Calculated properties

Task: estimate the r²SCAN result for a W-for-C substitution (WC) in 4H-SiC (4H phase, hexagonal carbon site, charge state 0, W displaced on relaxation as in a vacancy-interstitial pair).
Answer: W displacement from the ideal lattice site 1.07 Å

Task: estimate the r²SCAN result for a W-for-Zn substitution (WZn) in ZnInGaO4 (R3m) (ordered approximant, net defect charge +4 e).
Answer: W displacement from the ideal lattice site 0.05 Å

Task: estimate the r²SCAN result for a W-for-Ge substitution (WGe) in zinc-blende Ge0.5Si0.5 (chemically ordered model, uncharged defect, 2 unpaired e⁻).
Answer: W displacement from the ideal lattice site 0.00 Å

Task: estimate the r²SCAN result for W on B's site in BN (F-43m) (charge +1, 2 unpaired electrons).
Answer: W displacement from the ideal lattice site 0.00 Å